Calculated properties

Q: What does CCSD(T)//ωB97X-D3(BJ) give for the gas-phase dissociative ionization e⁻ + iPr-fmd → (CH3)2CHNCHNC(CH3)2 + H⁺ + 2 e⁻ (parent molecule: the neutral radical of the N,N'-diisopropylformamidinato ligand) (remark: not checked against measurements)?
A: The thermochemical threshold energy at 0 K is 15.00 eV.

Q: What does ωB97M-V//ωB97X-D3(BJ) give for the gas-phase ion-pair formation e⁻ + RhCp(C2H4) → Rh(C2H4)⁺ + Cp⁻ + e⁻ (remark: not checked against measurements)?
A: The thermochemical threshold energy at 0 K is 8.37 eV.

Task: estimate the B2GP-PLYP-D3(BJ)//ωB97X-D3(BJ) result for the gas-phase ion-pair formation e⁻ + AlCl2(NEtMe) → AlCl2⁻ + NEtMe⁺ (rearranged) + e⁻ (remark: not checked against measurements).
Answer: thermochemical threshold energy at 0 K 6.91 eV

Q: What does PBE0-D3(BJ)//ωB97X-D3(BJ) give for dissociative ionization of gas-phase SiH(SiH3)2 by electron impact to give Si(SiH3)2⁺ + H + 2e⁻ (remark: not checked against measurements)?
A: The thermochemical threshold energy at 0 K is 10.85 eV.

Task: estimate the B2GP-PLYP-D3(BJ)//ωB97X-D3(BJ) result for the gas-phase dissociative ionization e⁻ + GeH3(NEt2) → GeH3⁺ + NEt2 + 2 e⁻ (remark: not checked against measurements).
Answer: thermochemical threshold energy at 0 K 10.92 eV

Q: What does PBE0-D3(BJ)//ωB97X-D3(BJ) give for dissociative ionization of gas-phase SiF3(NCO) by electron impact to give SiF2(NCO)⁺ + F + 2e⁻ (remark: not checked against measurements)?
A: The thermochemical threshold energy at 0 K is 15.10 eV.

Task: estimate the PBE0-D3(BJ)//ωB97X-D3(BJ) result for the reaction MnO(OH)2(g) + e⁻ → MnO(OH)⁺(g) + OH(g) + 2e⁻ (remark: not checked against measurements).
Answer: thermochemical threshold energy at 0 K 12.54 eV

Q: What does r²SCAN-D4//ωB97X-D3(BJ) give for the reaction ZrBr2(g) + e⁻ → ZrBr⁺(g) + Br⁻(g) + e⁻ (remark: not checked against measurements)?
A: The thermochemical threshold energy at 0 K is 7.93 eV.

Q: What does CCSD(T)//ωB97X-D3(BJ) give for the dissociative (e,2e) reaction of gas-phase CF3CH2OH leading to atomic H and rearranged OCH2CF3⁺ (parent molecule: 2,2,2-trifluoroethanol)?
A: The thermochemical threshold energy at 0 K is 12.34 eV.

Task: estimate the ωB97M-V//ωB97X-D3(BJ) result for the gas-phase dissociative electron attachment e⁻ + EtPO3H2 → CH3CH2P(O)OH + OH⁻ (parent molecule: ethylphosphonic acid) (remark: not checked against measurements).
Answer: thermochemical threshold energy at 0 K 3.42 eV

Task: estimate the PBE0-D3(BJ)//ωB97X-D3(BJ) result for the CoCl(CO)⁻ + CO⁺ ion-pair channel of gas-phase CoCl(CO)2 under electron impact (remark: not checked against measurements).
Answer: thermochemical threshold energy at 0 K 13.32 eV

Q: What does r²SCAN-D4//ωB97X-D3(BJ) give for the process TeO(g) + e⁻ → Te(g) + O⁺(g) + 2e⁻ (remark: not checked against measurements)?
A: The thermochemical threshold energy at 0 K is 17.66 eV.

Q: What does r²SCAN-D4//ωB97X-D3(BJ) give for the gas-phase dissociative ionization e⁻ + SnH2(NHMe2) → SnH2 + HNMe2⁺ + 2 e⁻ (remark: not checked against measurements)?
A: The thermochemical threshold energy at 0 K is 9.06 eV.

Q: What does B2GP-PLYP-D3(BJ)//ωB97X-D3(BJ) give for the dissociation of an isolated SiHI2 molecule into SiHI and I⁻ upon capture of a free electron (remark: not checked against measurements)?
A: The thermochemical threshold energy at 0 K is -0.94 eV.

Task: estimate the B2GP-PLYP-D3(BJ)//ωB97X-D3(BJ) result for the gas-phase dissociative ionization e⁻ + Ru(allyl)Cl(CO)3 → RuCl(CO)3⁺ + allyl + 2 e⁻ (remark: not checked against measurements).
Answer: thermochemical threshold energy at 0 K 10.94 eV

Q: What does ωB97M-V//ωB97X-D3(BJ) give for dissociative attachment of a free electron to an isolated WS molecule producing W and S⁻ (remark: not checked against measurements; includes a large, rough spin-orbit shift; a ground state's spin is unsure)?
A: The thermochemical threshold energy at 0 K is 2.97 eV.

Q: What does ωB97M-V//ωB97X-D3(BJ) give for InF(g) + e⁻ → In⁻(g) + F(g) (remark: not checked against measurements; an atom's spin-orbit lowering may be too small)?
A: The thermochemical threshold energy at 0 K is 5.11 eV.

Task: estimate the ωB97M-V//ωB97X-D3(BJ) result for the gas-phase dissociative ionization e⁻ + InH2(iPr) → InH(iPr)⁺ + H + 2 e⁻ (remark: not checked against measurements).
Answer: thermochemical threshold energy at 0 K 9.05 eV

Q: What does B2GP-PLYP-D3(BJ)//ωB97X-D3(BJ) give for the gas-phase dissociative ionization e⁻ + RuH(CO)4 → Ru(CO)4⁺ + H + 2 e⁻ (remark: not checked against measurements)?
A: The thermochemical threshold energy at 0 K is 9.91 eV.

Task: estimate the PBE0-D3(BJ)//ωB97X-D3(BJ) result for the process (CF3CO)2O(g) + e⁻ → CF3C(O)OC(O)CF2(g) + F⁺(g) + 2e⁻ (parent molecule: trifluoroacetic anhydride).
Answer: thermochemical threshold energy at 0 K 22.09 eV

Task: estimate the CCSD(T)//ωB97X-D3(BJ) result for the gas-phase dissociative ionization e⁻ + Hdmap → dmap⁺ (rearranged) + H + 2 e⁻ (parent molecule: 1-dimethylamino-2-propanol, dmap: 1-dimethylamino-2-propoxyl radical).
Answer: thermochemical threshold energy at 0 K 9.21 eV

Task: estimate the B2GP-PLYP-D3(BJ)//ωB97X-D3(BJ) result for the dissociation of an isolated OsO3F molecule into OsO3 and F⁻ upon capture of a free electron (remark: not checked against measurements).
Answer: thermochemical threshold energy at 0 K -0.89 eV

Task: estimate the B2GP-PLYP-D3(BJ)//ωB97X-D3(BJ) result for gas-phase NCO⁺ formation via e⁻ + Se(NCO)2 → Se(NCO) + NCO⁺ + 2e⁻ (remark: not checked against measurements).
Answer: thermochemical threshold energy at 0 K 14.26 eV

Task: estimate the r²SCAN-D4//ωB97X-D3(BJ) result for the reaction Fe(CO)3(PH3)(g) + e⁻ → Fe(CO)3⁺(g) + PH3(g) + 2e⁻ (remark: not checked against measurements; a ground state's spin is unsure).
Answer: thermochemical threshold energy at 0 K 9.16 eV

Task: estimate the r²SCAN-D4//ωB97X-D3(BJ) result for the gas-phase dissociative electron attachment e⁻ + Ir(hfac)(C2H4) → Ir(C2H4)⁻ + hfac (hfac: hexafluoroacetylacetonato) (remark: not checked against measurements; a ground state's spin is unsure).
Answer: thermochemical threshold energy at 0 K 3.36 eV

Q: What does B2GP-PLYP-D3(BJ)//ωB97X-D3(BJ) give for the gas-phase dissociative electron attachment e⁻ + WSF3 → WF3⁻ + S (remark: not checked against measurements)?
A: The thermochemical threshold energy at 0 K is 3.87 eV.

Task: estimate the r²SCAN-D4//ωB97X-D3(BJ) result for the gas-phase ion-pair formation e⁻ + MnH(CO)2 → MnH(CO)⁻ + CO⁺ + e⁻ (remark: not checked against measurements; a ground state's spin is unsure).
Answer: thermochemical threshold energy at 0 K 14.08 eV

Q: What does r²SCAN-D4//ωB97X-D3(BJ) give for the gas-phase ion-pair formation e⁻ + ZrCp(NH2) → Zr(NH2)⁺ + Cp⁻ + e⁻ (remark: not checked against measurements)?
A: The thermochemical threshold energy at 0 K is 8.75 eV.

Task: estimate the r²SCAN-D4//ωB97X-D3(BJ) result for the gas-phase dissociative electron attachment e⁻ + Si(NMe2)(OMe)3 → Si(OMe)3 + NMe2⁻ (remark: not checked against measurements).
Answer: thermochemical threshold energy at 0 K 3.59 eV

Q: What does r²SCAN-D4//ωB97X-D3(BJ) give for the gas-phase dissociative electron attachment e⁻ + MoCl(CO) → MoCl⁻ + CO (remark: not checked against measurements; a ground state's spin is unsure)?
A: The thermochemical threshold energy at 0 K is 0.50 eV.

Task: estimate the ωB97M-V//ωB97X-D3(BJ) result for the gas-phase dissociative electron attachment e⁻ + ZnCl(NEtMe) → Zn(NEtMe) + Cl⁻ (remark: not checked against measurements).
Answer: thermochemical threshold energy at 0 K 1.07 eV

Task: estimate the ωB97M-V//ωB97X-D3(BJ) result for the gas-phase dissociative ionization e⁻ + HfI(NMe2) → HfI + NMe2⁺ + 2 e⁻ (remark: not checked against measurements; a ground state's spin is unsure; the ion is taken intact, though it has a lower isomer).
Answer: thermochemical threshold energy at 0 K 12.93 eV